Calculated properties

Within GGA-PBEsol, Nb3W3Mo3MnFe2 [#44] is found to have a total magnetic moment per atom of 0.16 μB/atom.
Within GGA-PBEsol, FeNiCu2 [I-4m2] is found to have a total magnetic moment per atom of 0.85 μB/atom.
Within TM, HfFe4Pd [F-43m] (+4.5% shear strain between [110] and [001]) is found to have a total magnetic moment per atom of 1.45 μB/atom.
Mn2W [I4/mmm] was studied in GGA-PBEsol (remark: doubtful: it relaxed to a cell whose proportions differ from the given one's by over 8%), where its total magnetic moment per atom equals 0.75 μB/atom.
Within WC, YCo2Zn [#160] is found to have a total magnetic moment per atom of 0.53 μB/atom.
NiC2N2Se2 [C2/m] was studied in r²SCANh, where its total magnetic moment per atom equals 0.29 μB/atom.
Na2MnSnCl6 [#146] (lattice fixed to that of Na2MnSnBr6) was studied in HISS, where its total magnetic moment per atom equals 0.50 μB/atom.
Within r²SCAN, BaCu3O4 [#65] (+4.5% uniaxial deformation along [001], cell otherwise fixed) (remark: doubtful: two programs disagree under PBEsol) is found to have a total magnetic moment per atom of 0.12 μB/atom.
NiSnF6 [#148] (at 10 GPa) was studied in MS-PBEl, where its total magnetic moment per atom equals 0.25 μB/atom.
Within optB88-vdW, Mn2CoNi9 [P-3m1] is found to have a total magnetic moment per atom of 1.15 μB/atom.
Within HSE, ScRhFeCd [#119] (remark: doubtful: it relaxed to a cell whose proportions differ from the given one's by over 8%) is found to have a total magnetic moment per atom of 0.63 μB/atom.
OsHBr6 [#12] (at 2 GPa) was studied in HSE06+D3(BJ), where its total magnetic moment per atom equals 0.00 μB/atom.
VRuFe4 [F-43m] (on the lattice of TaRuFe4) was studied in GGA-PBEsol (remark: doubtful), where its total magnetic moment per atom equals 0.96 μB/atom.
CaMnF6 [#166] was studied in r²SCAN+rVV10, where its total magnetic moment per atom equals 0.38 μB/atom.
Within LDA, AgMn2InTe4 [#121] (-1.5% biaxial strain parallel to (001)) is found to have a total magnetic moment per atom of 0.00 μB/atom.
Heusler MnRu2Sb was studied in HSE, where its total magnetic moment per atom equals 1.05 μB/atom.
Within HSE, Ba2Er2O5 [#12] (+2.25% biaxial strain parallel to (010)) is found to have a total magnetic moment per atom of 0.67 μB/atom.
Within PBEsol+SOC, Gd2MnNi2 [#71] is found to have a total magnetic moment per atom of 2.29 μB/atom.
Within TASK, CrSnO2 [#194] is found to have a total magnetic moment per atom of 0.75 μB/atom.
Within LDA, FePSe [#31] is found to have a total magnetic moment per atom of 0.22 μB/atom.
MnPdO4 [#2] was studied in rVV10, where its total magnetic moment per atom equals 0.00 μB/atom.
Within HSE, TbFCl2 [#15] is found to have a total magnetic moment per atom of 1.50 μB/atom.
Within GGA-PBEsol, FrFeF6 [R-3m] is found to have a total magnetic moment per atom of 0.38 μB/atom.
NiCN2 [R-3m] (-4.5% biaxial strain in the (0001) plane) was studied in PBEsol0, where its total magnetic moment per atom equals 0.00 μB/atom.